First-principles data

YPt₃P (No. 107) was studied in r2SCAN meta-GGA, where its volume equals 17.3 Å³/atom.

Within r2SCAN meta-GGA, HfZrCoSi₂ (No. 12) is found to have a formation energy of -0.88 eV/atom.